Calculated properties

HSE06 with spin–orbit coupling predicts that the ZnxCd1−xSe (x = 0.625)–Hg0.25Mg0.75S0.75Te0.25 heterointerface, (001) orientation, at the in-plane lattice constant of InP has a conduction-band edge of Hg0.25Mg0.75S0.75Te0.25 above that of Zn0.625Cd0.375Se of -0.004 eV, a valence-band edge of Zn0.625Cd0.375Se above that of Hg0.25Mg0.75S0.75Te0.25 of 0.197 eV, a calculated band gap Eg of Zn0.625Cd0.375Se of 1.795 eV and a calculated band gap Eg of Hg0.25Mg0.75S0.75Te0.25 of 1.988 eV.
r2SCAN predicts that RuAl on 3C-SiC(001) has an interfacial energy of 1.94 J/m2.
r2SCAN predicts that LaRh3 on AlP(001) has an interfacial energy of -0.51 J/m2.
r2SCAN+rVV10 gives the Au(001)–Ga2O3(0001) (corundum structure) interface (remark: this method failed a lab check: a work of adhesion's change between two substrates) an ideal work of separation of 1.02 J/m2, a Wad (capped at 2γ_metal) of 1.02 J/m2 and a Young's contact angle of 105 °.